Formula & Case & Method & Remark & VIE [eV] & Adiabatic IE [eV] \\
\hline
gaseous HfF2(NMe2)2 & name: bis(dimethylamido)difluorohafnium & PBE0-D3(BJ)//ωB97X-D3(BJ) & not checked against measurements & 8.21 & 7.51 \\